Computed values

## wurtzite GaN with 4.17% Li and 4.17% Ta on the cation sublattice, stress-free, one quasi-random Ga44Li2Ta2N48 cell
r2SCAN+rVV10 results
mean in-plane Born effective charge of Ga (plane normal to c): 2.67 e
average cc component of the Born effective charge tensor of Ga: 2.80 e
mean in-plane Born effective charge of Li (plane normal to c): 0.95 e
average cc component of the Born effective charge tensor of Li: 1.02 e
mean in-plane Born effective charge of Ta (plane normal to c): 3.60 e
average cc component of the Born effective charge tensor of Ta: 4.24 e